We ran r²SCAN+D3(BJ) on WN2(11-20) surface (#181) (d_slab = 12.6 Å) and found that its work function is 5.3 eV. We ran HSE06 hybrid DFT on K2AlH5 (#123) and found that its lattice constant a is 5.854 Å and its lattice constant c is 3.629 Å. When the Mo(Nb) defect (site 2 of 4) in VNb4O12 (#1) (1 out of 8) is calculated with DFT (PBEsol), the net spin moment of the cell is 3 μB and the largest spin moment on one atom is 1.004 μB. We ran HSE06 hybrid DFT on the Hf(Gd) defect (site 1 of 2) in Gd2O3 (#206) (1 out of 16) (remark: doubtful) and found that its net spin moment of the cell is 104.5 μB and its largest spin moment on one atom is 6.839 μB. We ran r2SCAN meta-GGA on a neutral O vacancy in Zr3GaO (Cmcm) (30-atom cell) and found that its density of states within about 0.4 eV of the Fermi level is 0.607 states/eV per atom. When Ti4VGa3(100) surface (#140) (d_slab = 10.0 Å) is calculated with DFT (PBEsol), the work function is 4.0 eV. When the neutral Zr(Sr) defect in Sr2ZrAlO6 (#225) (relative to the pure elements, supercell of 30 atoms) is calculated with r²SCAN+D3(BJ), the defect formation energy is -3.9 eV. When the Zr(Mo) defect (6-fold site) in Mo5Si3 (#15) (1 out of 20) is calculated with r²SCAN+SOC (remark: doubtful: it includes the strain energy of another functional's geometry), the substitution energy is 0.1 eV. We ran DFT-LDA on the (010) surface of Pb5HgTe6 (C2/m) (20.3 Å film) and found that its electron affinity is 4.8 eV. When Hf4IrAs (P4/mcc) is calculated with PET-OMat-S (machine-learned potential), the lowest optical phonon at the zone centre (negative if imaginary) is 71.59 cm⁻¹. We ran r²SCAN+SOC on Ag3Ga2Al6 (#166) (remark: doubtful) and found that its density of states within about 0.4 eV of the Fermi level is 0.315 states/eV per atom. We ran EAM (force field) on FePd3Cu (#12) and found that its volume is 14 Å³ per atom. When Ag substituting for Pd (site 1 of 7) in Pd14ZnAs (Amm2) (1 in 28) is calculated with r²SCAN+SOC (remark: doubtful: it includes the strain energy of another functional's geometry), the substitution energy is -0.2 eV. When BaMo3Te3 (P63/m) is calculated with PET-OMat-S (machine-learned potential), the shear modulus (Hill average) is 24.47 GPa, the Young's modulus (Hill average) is 61.86 GPa, the elastic constant C11 is 56.00 GPa, the elastic constant C12 is 26.60 GPa, the elastic constant C13 is 26.59 GPa and the elastic constant C33 is 155.9 GPa. We ran r2SCAN meta-GGA on La2RuAlO6(11-20) surface (#148) (d_slab = 5.5 Å) and found that its mean distance to the nearest neighbour is 1.938 Å, its distance between the film's outermost nuclei is 4.869 Å and its shortest distance between two atoms is 1.742 Å. We ran AM05 on ordered Sr0.5Ca0.5NbO3 (#121) and found that its density of states within about 0.4 eV of the Fermi level is 0.286 states/eV per atom. When Ba2Mg6Si3 (P-62m) is calculated with SCAN+rVV10 (remark: doubtful: it includes the strain energy of another functional's geometry), the energy of formation is -0.3 eV per atom. When Mg4PtCu(100) surface (#97) (d_slab = 12.8 Å) is calculated with r²SCAN+D3(BJ)-ATM, the work function is 3.4 eV. When the neutral Va(Se) defect (next to 1 Hg and 3 Zn) in HgZn2S2Se (#156) (36-atom supercell) is calculated with PBE0, the computed widest gap near the Fermi level is 1.678 eV and the computed gap between filled and empty levels is 1.678 eV. We ran rMS-RPBEl on Cs2SrCdAs2 (#115) and found that its computed band gap is 0.8 eV. We ran HSE06 hybrid DFT on SrCuMnGe2(100) surface (#119) (d_slab = 4.2 Å) and found that its density of states within about 0.2 eV of the Fermi level is 0.256 states/eV per atom, its spin polarisation near the Fermi level is 96.68 % and its largest spin moment on one atom is 4.152 μB. When Sc2Ag3Ga2(100) surface (#65) (d_slab = 10.3 Å) is calculated with MACE-MPA-0 (machine-learned potential), the surface energy is 1.1 J/m². We ran DFT (PBEsol) on the Li(Cu) defect in Pt7Cu2 (#162) (1 out of 6) and found that its density of states within about 0.4 eV of the Fermi level is 1.038 states/eV per atom. When the neutral N(i) defect in ordered Zr0.75Ti0.25N (#65) (32-atom supercell) is calculated with r2SCAN meta-GGA, the largest shift of a host atom is 0.663 Å. We ran DFT-LDA on La3PSe2 (#71) and found that its density of states within about 0.2 eV of the Fermi level is 0.479 states/eV per atom. We ran r2SCAN meta-GGA on ordered ZnGe0.5Si0.5P2 (#82) and found that its lattice constant a is 5.412 Å and its lattice constant c is 10.58 Å. When MgB2GeO6 (#148) is calculated with SevenNet-l3i5 (machine-learned potential), the energy of formation is -2.3 eV per atom. We ran DFT-LDA on the Bi(Te) defect (site 1 of 2) in NbW3Se6Te2 (#156) (1 out of 6) (remark: doubtful: it includes the strain energy of another functional's geometry) and found that its substitution energy is 1.5 eV. We ran r2SCAN meta-GGA on the neutral Va(O) defect (site 2 of 5) in Fe2B2O5 (#2) (relative to the pure elements, supercell of 36 atoms) (remark: doubtful: it includes the strain energy of another functional's geometry) and found that its defect formation energy is 5.3 eV. We ran r2SCAN meta-GGA on Pt3AuSb8 (#148) and found that its density of states within about 0.4 eV of the Fermi level is 0.289 states/eV per atom. We ran optB88-vdW on the Ca(Mg) defect (next to 1 Bi, 1 In and 10 Mg) in Mg14InBi (#187) (1 out of 42) and found that its density of states within about 0.4 eV of the Fermi level is 0.431 states/eV per atom. We ran r2SCAN meta-GGA on a neutral Li vacancy in Li2ZnGeO4 (Pmn21) (32-atom cell) and found that its mean outward shift of the defect site's first shell of neighbours is 0.135 Å and its largest shift of a host atom is 0.198 Å.